compound  symmetry  case  theory  remark  result  expt.
FeCo3B4 (iron cobalt boride)  Pm  point defect Cu_Co (site 3 of 3), with 8.33% copper  DFT-r2SCAN  -  lattice parameter a 3.924 Å; b lattice parameter 3.002 Å; lattice constant c 5.253 Å; average bond length at the dopant site (7 nearest neighbors) 2.174 Å; volume change per atom 0.711 %  -
Cd4Hg2SeTe5  P3m1  point defect As_Te (site 5 of 5), 1 of 15 replaced  DFT-r2SCAN  -  substitution energy 1.1 eV  -
HfPtNiZn intermetallic  I-4m2  point defect Hf_Pt^{0}, pure-element reservoirs, 32-atom supercell  rVV10  doubtful: it includes the strain energy of another functional's geometry  E_form 3.1 eV  -
Cd2Mg3ZnS6 (cadmium magnesium zinc sulfide)  Pm  -  PET-OMAD-S (machine-learned potential)  -  shear modulus (VRH average) 17.53 GPa; VRH Young's modulus 47.93 GPa; maximum phonon frequency at Γ (simulation cell) 356.1 cm⁻¹; ΔE_mix vs. R3m CdZn2S3 and R3m CdMg2S3 3.761 meV/atom; polycrystalline Poisson's ratio ν (Hill average) 0.367; longitudinal wave speed cL in a polycrystal 4.963 km s⁻¹  -
kyanite (Al2SiO5)  P-1  Hg substituting for Al (site 2 of 4), 1 in 8  GW (G0W0@HSE06)  -  calculated largest Eg near the Fermi energy 3.571 eV; calculated occupied-unoccupied gap 2.615 eV  undoped Al2SiO5 (kyanite, P-1): band gap = 9.4 eV (300 K, normal-incidence specular reflectance)
Ni6InSn intermetallic  P-6m2  point defect Au_Ni (site 2 of 2), 1 of 18 replaced  DFT-HSE06  -  DOS within ~0.4 eV of EF 0.441 states/eV per atom  -
cesium hexachlorocerate(IV)  Fm-3m  -  DFT-r2SCAN  -  calculated direct band gap 1.980 eV  -
Ni2As (nickel arsenide)  Fm-3m  -  SOGGA  -  DOS within ~0.2 eV of EF 0.858 states/eV per atom; average vF 4.377 10⁵ m/s  -
Sr2CuO2Cl  R-3m  S substituting for O, 1 in 8  DFT-HSE06  -  calculated largest Eg near the Fermi energy 4.024 eV; calculated occupied-unoccupied gap 4.024 eV  -
HfNb2Mo8 intermetallic  C2/m  -  DFT-r2SCAN  -  lattice parameter a 16.36 Å; b lattice parameter 3.197 Å; lattice constant c 7.160 Å; mass density 10.41 g/cm3; mean distance to the closest neighbouring atom 2.730 Å; ∠(a, c) of the conventional cell 105.3 deg  -
TaRh2Al intermetallic  P4/mmm  (110)-oriented surface, slab thickness = 8.1 Å  DFT-HSE06  -  DOS within ~0.2 eV of EF 0.580 states/eV per atom  -
MnTa2F12 (manganese tantalum fluoride)  P-1  ultrathin sheet, 1 monolayer  DFT (LDA)  -  ionisation energy 7.1 eV  -
CaFeIrP2 (calcium iron iridium phosphide)  I-4m2  -  DFT-HSE06  -  DOS within ~0.2 eV of EF 0.222 states/eV per atom  -
K2SBr6  Fm-3m  -  DFT-PBEsol  -  atomic volume 29 Å^3/atom  -
pyrite-type GeN2  -  point defect O_N, 1 of 16 replaced  DFT-r2SCAN  -  net spin magnetization integrated over the cell 0.999 μB  -
ordered Ta1.75Nb0.25C  P3m1  point defect N_C (site 4 of 4), 1 of 16 replaced  DFT-r2SCAN  -  lattice parameter a 3.109 Å; lattice constant c 19.78 Å; average bond length at the dopant site (6 nearest neighbors) 2.193 Å; volume change per atom -0.288 %  -
magnesium sulfate(100)  I-4  slab thickness = 13.1 Å  DFT-PBEsol  -  γ_surf 0.4 J/m²  -
Ta3Ir5 intermetallic  Cmmm  point defect V_Ta^{0} (next to 10 Ir and 2 Ta), 32-atom supercell, Ir-rich conditions  DFT-PBEsol  -  E_form 1.6 eV  -
Ag2TcBr6  R-3  sheet, 1 layer  MS-B86bl  -  DOS within ~0.2 eV of EF 1.245 states/eV per atom  -
Ti2Au2Al3Ga intermetallic  Fmmm  -  DFT-r2SCAN  -  DOS within ~0.4 eV of EF 0.454 states/eV per atom; ΔE_mix vs. P4/mmm TiAuAl2 and P4/mmm TiAuGa2 0.678 meV/atom  -
Mg4Se3S  Pm-3m  -  DFT-PBEsol  -  maximum phonon frequency at Γ (simulation cell) 243.0 cm⁻¹; ΔE_mix vs. Fm-3m MgSe and Fm-3m MgS 15.82 meV/atom  -
alpha-arsenic telluride  -  point defect Al_As (3-fold site), 1 of 12 replaced  HSE06+D3(BJ)  -  substitution energy -0.7 eV  -
Co2Pt6Ni intermetallic  Fmmm  -  DFT-r2SCAN  -  E_f -0.2 eV/atom  -
BeZn4Se3Te2  Imm2  -  DFT-PBEsol  -  calculated bandgap energy 1.2 eV  -